Simulation summary

* Sb at the Σ5 symmetric tilt grain boundary on the (210) plane with [001] tilt axis in fcc Cu, preferred segregation site, areal solute density 1/0.86 nm⁻²: DFT-r2SCAN shortest Sb-Cu distance from the solute 2.69 Å, Bader charge of the Sb solute 0.07 e, Voronoi volume of the Sb solute 14.7 Å³